Simulation summary

Compound; Theory; Active dopant at the surface [10¹⁹ cm⁻³]
Ge:Ga (30 nm, [Ga] = 4×10²⁰ cm⁻³) on Ge:P ([P] = 1×10¹⁶ cm⁻³) after a 850 °C/0.003 s anneal; r2SCAN solubilities by mass action, with pair-diffusion equations; 39.9
40 nm of silicon doped with phosphorus to 1×10²¹ cm⁻³ over a background boron concentration of 1×10¹⁸ cm⁻³ following a 0.0012 s anneal at 1120 °C; r2SCAN solubility by mass action in a pair-diffusion simulation; 23.0